Simulation summary

Within ωB97M-V//r2SCAN+rVV10, the reaction GeH4(g) + Cl* → GeH3* + HCl(g) (exchange with a surface group; the two bonds swap partners) at a surface Si atom on Si(001)-2x1:Cl (surface supercell of 2.36 nm²) (remark: not checked against measurements) is found to have a ΔE_ads before reaction (negative if bound) of -0.16 eV, an energy change on going from the separated reactants to the separated products of 0.44 eV and an E(adsorbed products) − E(separated reactants), before desorption of 0.52 eV.